First-principles data

Q: What does r²SCAN molecular dynamics give for the recoil ejection of TiO from the surface of initially bare TiN(100), then modified (N replaced by 2 O: 1.4 per nm²) (kick along the outward normal to the group TiO as a whole with ligands that it shared with its neighbours, which has 4 Ti-N and 4 O-Ti bonds to the surface and whose Ti lies 2.24 Å below the highest atom, 0.71 nm² cell at 0 K, one trajectory after a recoil of 12.45 eV)?
A: The TiO displacement along the outward normal at t = 110.07 fs is 3.51 Å, the TiO displacement along the outward normal at t = 145.52 fs is 4.01 Å and the TiO displacement along the outward normal at t = 192.21 fs is 4.52 Å.